DFT results

SrPtGa3 (space group Cmcm), (100) surface, 6.3 Å film | GGA-PBEsol | surface energy 1.19 J/m2
Mg₃Pd₁₂Ga (space group P4/mmm), neutral vacancy on the Pd sublattice (site 4 of 5), 32-atom host supercell, chemical potentials taken from the elemental phases | HSE (remark: doubtful: it includes the strain energy of another functional's geometry) | formation energy 1.26 eV
NaSr₂LaS₄ (space group P2/m), neutral vacancy on the S sublattice (next to 2 La, 1 Na and 3 Sr), 32-atom host supercell, chemical potentials taken from the elemental phases | GGA-PBEsol | formation energy 4.76 eV
Zr₃Co₂Cu (space group P4/mmm) | MACE-MPA-0 (machine-learned potential) | volume 16.7 Å³/atom
Ta₃Si (space group I4̄), (110) facet, 14.4 Å thick layer | HSE (remark: doubtful: it includes the strain energy of another functional's geometry) | surface energy 2.62 J/m2
BaZnTiSe₄, (100) surface slab, about 12 Å thick, orientation given in the ordered crystal's axes, with tellurium in place of the outermost selenium | HSE | theoretical band gap 2.27 eV
Nd₂Fe₂O₃Se₂ (space group I4/mmm), (100) facet, 3.9 Å thick layer | r²SCAN | ionization energy 4.63 eV
In₂Ga₂BAs₅ (space group I4̄m2), (100) facet, 7.9 Å thick layer | GGA-PBEsol (remark: doubtful: the gap is so narrow that the bands may be crossed or inverted) | theoretical band gap 0.03 eV
Al₄N₃P (space group Cmc2₁), neutral H at an interstitial site, 48-atom host supercell, chemical potentials taken from the elemental phases | HSE | formation energy 1.69 eV
ordered Mg₂Si₀.₂₅Sn₀.₇₅, (111) surface slab, ≈12 Å thick, Mg → Zn substitution at the outermost Mg sites | HISS+SOC | electron affinity 4.33 eV
GaAl₃P₃As (space group P3m1), (112̄0) facet, 7.8 Å thick layer | HISS | electron affinity 3.60 eV
Cu3Sn (space group P63/mmc), Ir substituting for Cu, 1 in 18 | GGA-PBEsol | density of states within about 0.4 eV of the Fermi level 0.313 states/eV per atom
weberite Na₂NiGaF₇, substitutional Cd impurity at the Na site (site 1 of 2), on 1 of 8 sublattice sites | r²SCAN (remark: not the ground state) | theoretical widest gap near the Fermi level 2.025 eV | theoretical gap between filled and empty levels 0.175 eV
YTlSeTe (space group P6̄m2) | GGA-PBEsol | hole mass (harmonic mean over directions) 0.220 m_e | shear modulus (Hill average) 22.11 GPa | Young's modulus (Hill average) 56.02 GPa | elastic constant C11 64.62 GPa | elastic constant C12 24.51 GPa
Nb₄Sn₃ (space group I4/mmm) | HISS | theoretical band gap 0.00 eV
LiAuH₂ (space group R3̄m), (112̄0) facet, 14.1 Å thick layer | r²SCAN+D3(BJ)-ATM | ionization energy 4.83 eV
Hf₂AlB₆, (101̄0) surface slab, ~9 Å slab cut parallel to the {11-20} planes of the hexagonal parent structure | r²SCAN | density of states within about 0.2 eV of the Fermi level 0.333 states/eV per atom
Ca₂AsH (space group P4/nmm) | SCAN+rVV10 (remark: doubtful: it includes the strain energy of another functional's geometry) | formation energy -1.10 eV/atom
Ta₉Zn₂Pd₂₅ (space group Immm), middle pair | HSE (remark: doubtful: it includes the strain energy of another functional's geometry) | interaction energy of the pair (negative for attraction) 0.023 eV
Sb₁₃SeTe₂₁ (space group R3) | TM (remark: doubtful: the moment doesn't fit the electron count, so bands are partly filled on this k-mesh) | largest spin moment on one atom 0.128 μB
Rb₃MgH₅ (space group I4/mcm), substitutional Sb impurity at the Mg site, on 1 of 4 sublattice sites | WC (remark: doubtful: it includes the strain energy of another functional's geometry) | substitution energy 2.52 eV
Ta₇MoSi₄ (space group Immm), near configuration | DFT-LDA | density of states within about 0.4 eV of the Fermi level 0.650 states/eV per atom
ZrSnO4 (space group C2/c), (001) surface, 5.7 Å film | rigid-ion Morse (force field) | surface energy 2.29 J/m2
Zr₃SSe₃Te₂ (space group Cm) | optB88-vdW | density of states within about 0.4 eV of the Fermi level 0.182 states/eV per atom